We ran r2SCAN+rVV10 on Cl6CsCuI (P1, No. 1) and found that its size of the spin moment per copper atom with spin-orbit interaction included is 0.55 μB and its total spin moment M_spin with spin–orbit coupling (SOC) is 1.00 μB per formula unit.
When Ba3Bi4Pt4 (P-1, No. 2) is calculated with r2SCAN+rVV10, the electronic DOS at the Fermi energy is 0.51 per eV per atom.
We ran DFT (r2SCAN) on Al8La3Sc (P3m1, No. 156) and found that its average QTAIM charge of La is 1.06 e, its average QTAIM charge of Sc is 1.38 e and its average QTAIM charge of Al is -0.57 e.
When Hf4InRh5 (P4/mmm, No. 123) is calculated with DFT (r2SCAN), the electronic DOS at the Fermi energy is 0.64 per eV per atom.